First-principles data

formula	space group	system	method	E_vac − E_VBM [eV]
Cd2HgZn2S5(11-20) slab	R3m, rhombohedral	6.0 Å film	r2SCAN+rVV10	6.25